{"compound": "CeIrAlH2", "space_group": "P63/mmc", "method": "r2SCAN", "density of electronic states g(E) within roughly 0.4 eV on either side of the Fermi level [states/eV per atom]": 0.931, "spin polarization around the Fermi energy [%]": 56.78, "largest on-site spin moment [μB]": 0.860}
{"compound": "ε-Al8Fe5", "system": "Ru(Fe) (13-fold site), substitution level 1/10", "method": "PBEsol", "density of electronic states g(E) within roughly 0.4 eV on either side of the Fermi level [states/eV per atom]": 0.547, "spin polarization around the Fermi energy [%]": -47.86, "total spin moment ms of the cell [μB]": 14.18, "largest on-site spin moment [μB]": 2.041}
{"compound": "WAs2", "space_group": "C2/m, No. 12", "system": "Cr(W), substitution level 1/12", "method": "PBEsol", "density of electronic states g(E) within roughly 0.4 eV on either side of the Fermi level [states/eV per atom]": 0.420, "spin polarization around the Fermi energy [%]": 0.08, "total spin moment ms of the cell [μB]": 0.394, "largest on-site spin moment [μB]": 0.398}
{"compound": "Sn3Pt2", "space_group": "P63/mmc, No. 194", "system": "Ru(Sn) (10-fold site), doped with 16.7% ruthenium", "method": "LDA", "density of electronic states g(E) within roughly 0.4 eV on either side of the Fermi level [states/eV per atom]": 0.644}